{"compound": "c-BAs", "system": "substitutional Mo on the B site (Mo_B), neutral charge state, 1 unpaired electron, defect concentration 1 × 10²⁰ cm⁻³", "method": "HSE06 (partly with r2SCAN force constants) + T-matrix and Boltzmann transport", "remark": "the same calculation in r2SCAN missed its lab check; leaves out scattering by the defect's spin or reorientation; rough, as its electronic state depends on the k-points", "lattice thermal conductivity at 300 K (with only the defect's mass change) [W/(m K)]": 185, "lattice thermal conductivity at 300 K (with only the defect's force-constant change) [W/(m K)]": 149}
{"compound": "amorphous ternary oxide containing gallium and zinc in a mole ratio of 2 to 1", "system": "Zn atom (bonded to 3 O; 3.86 Å from the defect) at interstitial H (charge -1; as a hydroxyl; nearest metals Ga at 2.5 Å, Ga at 2.7 Å, Ga at 3.1 Å, Ga at 3.3 Å and Ga at 3.3 Å)", "method": "r2SCAN", "remark": "such values missed their lab check; a learned potential made the glass; metals trap two of the electrons; includes a lasting rearrangement of the glass", "quadrupole coupling C_Q of ⁶⁷Zn [MHz]": 45.8, "field-gradient asymmetry η": 0.81}
{"compound": "WC", "space_group": "P-6m2, No. 187", "system": "isostructural with WC, tensile axis [2-1-10], superposed isotropic pressure held at 8 GPa, remaining stresses relaxed, stress and strain with respect to the hydrostatically compressed crystal", "method": "r2SCAN", "transverse strain (perpendicular to the load and to [0001], at 30% tensile strain) [%]": -13.7}
{"compound": "RhAl(110)/O-terminated α-quartz SiO2(0001) coincidence interface with Co substituted on Al sites", "system": "area per solute 1.25 nm², supercell with 10:6 surface cells, rotation angle 0°, in-plane strains in SiO2 of 0.9% and -1.1%", "method": "RPBE", "remark": "not checked against measurements; an idealized interface, with no sites tried inside the SiO2; the partner has distorted", "segregation energy from a substitutional site in bulk RhAl (negative if bound) (most stable site) [eV]": 0.47}